Computed values

## Hf₂ZrNbN₄ (P6̄m2)
PET-MAD-S 1.6 (machine-learned potential) results
remark: without LO-TO splitting
highest zone-center phonon: 657 cm⁻¹